Calculated properties

rubidium tin oxide Rb$_{2}$Sn$_{3}$O$_{7}$ (Pnma) by DFT-r2SCAN -> mass density 5.97 g/cm^3, E$_{compound}$ − E$_{competing}$ phases -38 meV atom⁻¹, cohesive energy E$_{c}$ 4.45 eV atom⁻¹
TaNi4P2 (P42/mnm) by r²SCAN, for the best-conducting or the mean polarisation (remark: above a zero of ε1 at 0.52 eV that is too damped to count) -> lowest plasmon energy (best-conducting or mean polarization) 22.90 eV
platinum mercury phosphide Pt$_{5}$HgP (P4/mmm), (001) surface by DFT-r2SCAN -> surface energy σ 1.33 J/m2
SrZrN2 (P4/nmm), (101) surface by r²SCAN+rVV10 -> surface energy σ 1.34 J/m2
strontium niobium oxide Sr$_{2}$Nb$_{5}$O$_{9}$ (P4/mmm) by BEEF-vdW -> total magnetic moment per atom 0.00 μ_B/atom
β-SnB$_{4}$O$_{7}$ by DFT-HSE06 -> total magnetic moment per atom 0.00 μ_B/atom
gallium uranium oxide Ga$_{2}$UO$_{6}$ (P$\bar{3}$1m) by r²SCAN+U -> κ$_{ph}$,a (300 K, r2SCAN+U BTE) 12.83 W m-1 K-1, lattice contribution to the thermal conductivity along b at 300 K (Peierls–Boltzmann equation, r2SCAN with a Hubbard U correction) 12.83 W m-1 K-1, κ$_{L}$ along c at 300 K (r2SCAN+U, phonon BTE) 14.15 W m-1 K-1, maximum directional κ$_{L}$ at 300 K from the r2SCAN+U phonon Boltzmann transport equation 14.15 W m-1 K-1, phonon mean free path at 50% cumulative lattice thermal conductivity at 300 K (BTE, r2SCAN+U) 59.2 nm, average κ$_{L}$ at 300 K without isotope scattering (r2SCAN+U, phonon BTE) 13.30 W m-1 K-1
calcium lanthanum telluride CaLa$_{2}$Te$_{4}$ (I$\bar{4}$2d), (112) surface by r²SCAN+rVV10 -> surface energy σ 0.61 J/m2
lithium tin selenide Li$_{2}$SnSe$_{3}$ (Cc) by DFT-r2SCAN -> high-frequency dielectric constant ε$_{∞}$ (r2SCAN) 5.25
intermetallic NbMo$_{5}$ (Cmmm), (201) surface by r²SCAN+rVV10 -> surface energy σ 3.64 J/m2
CuGePS (R3m) by Boltzmann equation in r²SCAN+rVV10 -> fraction of the phonon thermal conductivity carried by interband tunneling at 300 K (r2SCAN BTE) 0.42 %, average frequency-normalised phonon linewidth at 300 K (Boltzmann transport, r2SCAN) 1.11 %
beta-MoSi$_{2}$ (P6$_{2}$22) by Boltzmann equation in the hybrid HSE06 -> relative coherence contribution to the lattice thermal conductivity at 300 K (BTE, HSE06) 1.37 %, κ$_{L}$,max/κ$_{L}$,min (HSE06, 300 K) 1.56, smallest principal value of the lattice thermal conductivity tensor at 300 K (HSE06) 16.3 W m-1 K-1, HSE06 average phonon linewidth-to-frequency ratio at 300 K 0.4 %, average lattice thermal conductivity at 300 K from the Boltzmann transport equation (HSE06) 19.34 W m-1 K-1; vs measured: MoSi2 (I4/mmm): thermal conductivity = 63 W/(m K) (293 K, heating-element material)
Na3GeTe3 (P21/c) by DFT-HSE06 -> cell volume per atom 32.3 Å³ per atom
calcium nickel germanide CaNi$_{2}$Ge$_{2}$ (I4/mmm), (105) surface, no spin by DFT-r2SCAN -> electron work function 3.64 eV
zinc hafnium oxide Zn$_{2}$HfO$_{4}$ (P4$_{1}$22) by B3LYP (remark: without LO-TO splitting) -> maximum zone-center phonon frequency (no LO-TO splitting) 678 cm⁻¹
magnesium vanadium oxide MgVO$_{3}$ (Cmcm) by r²SCAN+DMFT at 600 K with no U on the anions -> 633 nm optical reflectivity within DMFT 11 %
delafossite LaCuO$_{2}$ (R$\bar{3}$m) by DFT-r2SCAN -> total magnetic moment per atom 0.00 μ_B/atom
ordered InAs$_{0.75}$P$_{0.25}$ (P$\bar{4}$3m) by r²SCAN+rVV10 -> cell volume per atom 27.4 Å³ per atom
cadmium manganese telluride Cd$_{4}$MnTe$_{5}$ (I$\bar{4}$), temperature: 300, grain: 50, mass of: Mn, mass: 112.4 by Boltzmann equation in r²SCAN, with Mn's mass set to 112.4 (remark: without scattering by spins) -> average lattice thermal conductivity at 300 K (BTE, r2SCAN) with the atomic mass of one element changed 5.26 W m-1 K-1, largest principal value of the r2SCAN BTE lattice thermal conductivity tensor at 300 K with the mass of one element artificially altered 5.38 W m-1 K-1, lattice thermal conductivity along the least conductive direction at 300 K (BTE, r2SCAN, one element's atomic mass modified) 5.02 W m-1 K-1, κ$_{lat}$ anisotropy ratio (max/min) at 300 K from the r2SCAN phonon BTE with mass substitution on a single element 1.07, isotopically pure average lattice thermal conductivity at 300 K (r2SCAN, BTE, one element's mass changed) 5.31 W m-1 K-1, lattice thermal conductivity along the a axis at 300 K from the Boltzmann transport equation in r2SCAN with the atomic mass of one element changed 5.38 W m-1 K-1
scandium hafnium nitride ScHf$_{3}$N$_{4}$ (Pm$\bar{3}$m) by DFT-r2SCAN -> calculated band gap E$_{g}$ 0.00 eV
lanthanum copper aluminum silicide LaCu$_{2}$Al$_{4}$Si (Pmm2) by DFT-r2SCAN -> ρ(300 K) for 8 nm × 8 nm wire (r2SCAN, SOC-corrected where applicable) 28.4 μΩ-cm, Drude relaxation time at 300 K (r2SCAN, with any spin-orbit correction) 18.8 fs, ρ$_{ph}$(77 K) from Ziman's formula (r2SCAN, with any SOC correction) 2.08 μΩ-cm, bare plasma frequency from the r2SCAN functional, after any correction for spin-orbit effects 4.16 eV, phonon-limited temperature coefficient of resistivity α (300 K) 0.378 % per K, maximum-to-minimum directional resistivity ratio from r2SCAN with any spin-orbit coupling correction 6.40
titanium vanadium zinc carbide TiV$_{3}$Zn$_{2}$C$_{2}$ (P3m1) by DFT-r2SCAN -> ħω_p (r²SCAN) 2.48 eV, 300 K resistivity of 8-nm-wide square nanowires calculated with the r²SCAN functional 85.2 μΩ-cm, phonon-limited resistivity at 77 K from the Ziman formula (r2SCAN) 13.15 μΩ-cm, r2SCAN Drude scattering time τ at 300 K 9.4 fs, temperature coefficient of the phonon-limited resistivity at 300 K in r2SCAN 0.376 % per K, resistivity anisotropy ρ$_{max}$/ρ$_{min}$ (r2SCAN) 2.15
TiV2O6 (Cm) by r²SCAN+U -> ΔH$_{f}$ -2.65 eV atom⁻¹
thallium copper hafnium sulfide Tl$_{2}$Cu$_{2}$HfS$_{4}$ (C2/m) by DFT-r2SCAN -> ΔH$_{f}$ -0.89 eV atom⁻¹